DFT results

r²SCAN+rVV10 run on GeAsTe2 [P4/mmm], hydrogen interstitial (H_i) finished: relaxation volume Ω_rel of an interstitial hydrogen atom = 20.9 Å3, net cell magnetic moment change ΔM for one added H atom = 0.00 μ_B
DFT (r2SCAN) run on antifluorite magnesium germanide [Fm-3m], hydrogen interstitial (H_i) finished: relaxation volume Ω_rel of an interstitial hydrogen atom = 1.4 Å3, net cell magnetic moment change ΔM for one added H atom = 0.00 μ_B